Crystal, Space group, System, Method, Remark, Result, observed
N8 Ti3 Y5, R-3m, -0.8% uniaxial strain along [1-100], r²SCAN, -, lattice constant a 6.505 Å; lattice constant c 16.15 Å; density 5.865 g/cm³; mean distance to the nearest neighbour 2.257 Å; shortest distance from Y to its first shell of neighbours 2.309 Å; longest distance from Y to its first shell of neighbours 2.427 Å, -
Co1 Ta1, Pmma, -, r2SCAN+rVV10, -, volume 13.8 Å³ per atom, -
ordered Hf0.75Zr0.25O2, P-4m2, -, GLLB-SC, -, electron effective mass 1.21 electron masses, -
C6 N4, P21/c, -, rev-vdW-DF2, doubtful, hole mass (harmonic mean over directions) 2.029 m_e, -
δ-AuSn, P63/mmc, -, GGA-PBEsol, -, elastic constant C13 65.74 GPa; elastic constant C33 169.2 GPa; elastic constant C44 27.88 GPa; Poisson's ratio (Hill average) 0.381; longitudinal speed of sound in a polycrystal 3.236 km/s; transverse speed of sound in a polycrystal 1.419 km/s, "Poisson's ratio 0.3 (δ, bulk specimen, resonance)"
W5SiN6, P3m1, -, GGA-PBEsol, -, lowest optical phonon at the zone centre (negative if imaginary) 36.12 cm⁻¹, -
RhPdAs, P4/nmm, -, LDA, -, density of states within about 0.2 eV of the Fermi level 0.144 states/eV per atom, -
Cs3 F6 Sc1, Fm-3m, -, HSE, -, formation energy -3.42 eV per atom, -